At the r2SCAN with semicore states level, an O atom (bonded to 2 In, 1 Ga and 1 Zn at 1.98 to 2.25 Å) in InGaZnO4 in the amorphous state (quenched structure 4, no defects) (remark: such values missed their lab check; a learned potential made the glass; the sign means little, as η is near 1) shows an electric quadrupole coupling constant C_Q of the O-17 nucleus of 0.79 MHz.

According to HSE06 on r2SCAN geometries, an O atom (bonded to 1 Ga and 2 Zn; 3.15 Å from the defect) at an O vacancy (charge +2; the missing O was bonded to 2 Ga and 2 Zn; nearest metals Zn at 2.4 Å, Ga at 2.4 Å, Zn at 2.5 Å, Ga at 3.0 Å and Zn at 3.1 Å) in a-InGaZnO (In:Ga:Zn = 1:3:6) (remark: such values missed their lab check; a learned potential made the glass) has an electric quadrupole coupling constant C_Q of the O-17 nucleus of 6.21 MHz.

At the HSE06 on r2SCAN geometries level, an O atom (bonded to 3 Ga; to 2 Ga and 1 Zn without the defect; 2.62 Å from the defect) at interstitial H (charge -1; as a hydroxyl; nearest metals Ga at 2.5 Å, Ga at 2.6 Å, Ga at 2.6 Å, Ga at 2.7 Å and Ga at 2.8 Å) in amorphous GaZnO_x (Ga/Zn = 5/1) (remark: such values missed their lab check; a learned potential made the glass; metals trap two of the electrons, and in HSE06 such forms are almost never as stable as charge +1) shows an electric quadrupole coupling constant C_Q of the O-17 nucleus of 4.47 MHz.

At the HSE06 on r2SCAN geometries level, an O atom (bonded to 2 Ga and 1 Zn; 2.99 Å from the defect) at an O vacancy (charge 0; the missing O was bonded to 1 In and 2 Ga; nearest metals Ga at 1.5 Å, Ga at 1.6 Å, In at 2.3 Å, Zn at 3.1 Å and Ga at 3.4 Å) in a-InGaZnO (In:Ga:Zn = 1:1:2) (remark: such values missed their lab check; a learned potential made the glass) shows an electric quadrupole coupling constant C_Q of the O-17 nucleus of -4.88 MHz.